Compound, Case, Functional, Remark, Result
"short-circuited V/PbZr0.5Ti0.5O3/V heterostructure (tetragonal P4mm film, all layers (001)-oriented)", "16 cation planes thick, ending in (Zr,Ti)O2 below and PbO above, ordered alloy, bcc V strained to fit the film, single domain, polarized toward the top interface, at the interface that the polarization points away from", r2SCAN+rVV10, not checked against measurements; the electrode is strained by up to 5.3%, areal density of contacts from the film's O to the electrode's V 12.6 per nm²; shortest length of contacts from the film's O to the electrode's V 1.91 Å; mean length of contacts from the film's O to the electrode's V 1.91 Å; areal density of contacts from the film's Ti to the electrode's V 12.6 per nm²; shortest length of contacts from the film's Ti to the electrode's V 2.96 Å; mean length of contacts from the film's Ti to the electrode's V 3.06 Å
(0001)-oriented wurtzite Zn0.67Mg0.33O between short-circuited vanadium-terminated VN(111) electrodes, "8 cation planes thick, ordered alloy with zigzag chains of the rarer cation, rock-salt VN strained to fit the film, single domain, at the interface that the polarization points away from", r2SCAN+rVV10, not checked against measurements; an electrode reconstructed; an interface reacted, areal density of contacts from the film's O to the electrode's V 33.0 per nm²; shortest length of contacts from the film's O to the electrode's V 2.08 Å; mean length of contacts from the film's O to the electrode's V 2.09 Å; areal density of contacts from the film's Zn to the electrode's V 14.7 per nm²; shortest length of contacts from the film's Zn to the electrode's V 2.61 Å; mean length of contacts from the film's Zn to the electrode's V 2.72 Å